amorphous SiO2 with 4.1 OH per nm², TiCl4 adsorbed on a full inhibitor layer of bis(dimethylamino)dimethylsilane (bound by SiMe2(NMe2)2 + H* → SiC4H12N* + C2H7N; 2.1 per nm²), less one molecule per cell,, 1.45 nm² cell by r2SCAN+rVV10 (remark: one patch of a glass that a learned potential made; the reference layer relaxed to a lower form; the slab has a lower form) → closest Cl···H contact, Cl of the molecule to H of the surface 2.43 Å, shortest distance from the molecule's Ti to an inhibitor's N 2.48 Å, closest Ti···O contact, Ti of the molecule to O of the surface 2.18 Å, h(Ti) of the precursor above the uppermost heavy atom of the unperturbed layer -0.8 Å, Bader charge of the adsorbate -0.14 e
amorphous Si3N4 with 4.3 NH2 and 4.3 NH per nm², HfCl4 adsorbed on a full inhibitor layer of 2,2,6,6-tetramethyl-3,5-heptanedione (enol) (bound by Hthd + NH2* → C11H19O2* + NH3; 1.7 per nm²), less one molecule per cell,, 1.16 nm² cell by r2SCAN+rVV10 (remark: one patch of a glass that a learned potential made; the reference layer relaxed to a lower form; the slab has a lower form) → closest Cl···H contact, Cl of the molecule to H of the surface 2.51 Å, closest Hf···N contact, Hf of the molecule to N of the surface 2.34 Å, h(Hf) of the precursor above the uppermost heavy atom of the unperturbed layer -3.0 Å, Bader charge of the adsorbate -0.17 e
amorphous TiO2 with 4.1 OH per nm², MoO2Cl2 adsorbed on a full inhibitor layer of trimethoxy(propyl)silane (bound by Si(nPr)(OMe)3 + H* → SiC5H13O2* + CH4O; 2.0 per nm²), 1.46 nm² cell by r2SCAN+rVV10 (remark: one patch of a glass that a learned potential made) → closest Cl···H contact, Cl of the molecule to H of the surface 2.59 Å, closest Cl···Ti contact, Cl of the molecule to Ti of the surface 2.58 Å, closest Mo···O contact, Mo of the molecule to O of the surface 2.02 Å, h(Mo) of the precursor above the uppermost heavy atom of the unperturbed layer -4.0 Å, Bader charge of the adsorbate -0.16 e
amorphous Si₂N₂O with surface coverages of 1.7 nm⁻² for NH₂, 3.4 nm⁻² for OH and 3.4 nm⁻² for NH, PCl3 adsorbed, surface cell area 1.18 nm² by r2SCAN+rVV10 (remark: one patch of a glass that a learned potential made; the slab has a lower form) → closest Cl···H contact, Cl of the molecule to H of the surface 2.48 Å, Bader charge of the adsorbate -0.02 e